First-principles data

## rhombohedral SnPbSe2Te (space group R3m, rhombohedral), 2D form, 1-layer
LDA results
N(E) within ~0.2 eV of E_F: 0.461 states/eV per atom